[HSE06] FrCdCl3 (P63/mmc), Te substituting for Cl, 1 in 18: calculated largest E_g near the Fermi energy = 2.251 eV, calculated highest occupied to lowest unoccupied eigenvalue gap = 1.506 eV, net magnetic moment of the simulation cell (spin only) = 1 Bohr magnetons, largest on-site spin moment = 0.606 Bohr magnetons